r²SCAN run on Be2ZnSe3 (Cc), +1.2% biaxial strain in the (001) plane finished: lowest zone-center optical phonon frequency (negative if imaginary) = 78.25 cm^-1, ε_∞ (isotropic average) = 5.849, long-wavelength index of refraction (isotropic average) = 2.418
PET-OMat-S (machine-learned potential) run on rhombohedral CoPdNi2 (R3m, #160) finished: lowest zone-center optical phonon frequency (negative if imaginary) = 77.40 cm^-1
r²SCAN run on orthorhombic Ga2Al2PBi3 (Amm2, #38) finished: lowest zone-center optical phonon frequency (negative if imaginary) = 30.58 cm^-1
PBEsol run on tetragonal Sc2HfCu (P4/mmm, #123), +1% uniaxial strain along [001] finished: lowest zone-center optical phonon frequency (negative if imaginary) = 105.2 cm^-1